Simulation summary

MgZn<sub>3</sub>S<sub>3</sub>Se (space group P3m1), (11-20) slab, 5.8 Å thick film / LDA / electron affinity: 3.85 eV